InBAl2N4 (P3m1) | DFT (PBE) | E$_f$: -0.56 eV atom⁻¹
TiZr2TaSi4 (Pmm2) | vdW-DF-cx (remark: doubtful: it includes the strain energy of another functional's geometry) | E$_f$: -0.50 eV atom⁻¹
Co$_2$NiSn$_6$ (P-3m1, No. 164) | SevenNet-0 (machine-learned potential) | E$_f$: -0.12 eV atom⁻¹
LiPSe$_2$ (Cc, No. 9) | PET-OMAD-S+D3(BJ) (machine-learned potential) | E$_f$: -0.54 eV atom⁻¹
ScInY$_2$O$_6$ (R3, No. 146) | SevenNet-l3i5+D3(BJ) (machine-learned potential) | E$_f$: -3.11 eV atom⁻¹
PtPdGeSi (Pmc21) | DFT (PBE) | E$_f$: -0.51 eV atom⁻¹
KCsClI (P4/mmm, No. 123) | PET-OMAD-S (machine-learned potential) | E$_f$: -1.73 eV atom⁻¹
In$_4$AlAs$_5$ (Cm, No. 8) | DFT (PBE) (remark: doubtful: it includes the strain energy of another functional's geometry) | E$_f$: -0.28 eV atom⁻¹
HfTiO$_6$, two-dimensional crystal | DFT (PBE) (remark: doubtful: it includes the strain energy of another functional's geometry) | E$_f$: -2.21 eV atom⁻¹
Sr$_2$Fe$_2$O$_5$ (Cc, No. 9) | PBE+U | E$_f$: -2.42 eV atom⁻¹ [experiment: Sr2Fe2O5 (Ima2): formation enthalpy = -509.6 kcal/mol (298 K)]
In$_2$Al$_5$As$_7$ (I-4m2, No. 119) | DFT (PBEsol) | E$_f$: -0.35 eV atom⁻¹
In$_2$GaAl$_3$Sb$_6$ (P3m1, No. 156) | DFT-LDA (remark: doubtful: it includes the strain energy of another functional's geometry) | E$_f$: -0.07 eV atom⁻¹
AlB3N3Sb (Pmm2) | revPBE+D3(BJ) | E$_f$: -0.06 eV atom⁻¹
HgTe (F-43m, No. 216) | DFT (PBEsol) | E$_f$: -0.17 eV atom⁻¹ [experiment: formation enthalpy = -33.9 kJ/mol (298 K)]
C$_3$Sn (P-4m2, No. 115) | r2SCAN meta-GGA | E$_f$: 1.47 eV atom⁻¹
double perovskite Ba2CoWO6 | PBE+U | E$_f$: -2.62 eV atom⁻¹
In3P2Sb (I-4m2) | PBE+D3(BJ) | E$_f$: -0.12 eV atom⁻¹
Pb$_2$SnTiO$_6$ (P4mm, No. 99) | SevenNet-0 (machine-learned potential) | E$_f$: -1.89 eV atom⁻¹
Ta$_2$W$_2$Mo$_3$ (C2/m, No. 12) | BLYP (remark: doubtful: it includes the strain energy of another functional's geometry) | E$_f$: -0.08 eV atom⁻¹
BaSrTi$_2$O$_6$ (Fm-3m, No. 225) | PW91 (remark: doubtful: it includes the strain energy of another functional's geometry) | E$_f$: -3.40 eV atom⁻¹
Nb6SiAs (Pm-3) | r2SCAN meta-GGA (remark: doubtful: it includes the strain energy of another functional's geometry) | E$_f$: -0.43 eV atom⁻¹
GeSbSe (Pnna) | PBE+D3(BJ) | E$_f$: -0.09 eV atom⁻¹
W$_2$Mo$_2$SeTe$_7$ (P3m1, No. 156) | rev-vdW-DF2 | E$_f$: -0.17 eV atom⁻¹
Ge$_{13}$C$_3$ (Cm, No. 8) | DFT (PBE) (remark: doubtful: it includes the strain energy of another functional's geometry) | E$_f$: 0.43 eV atom⁻¹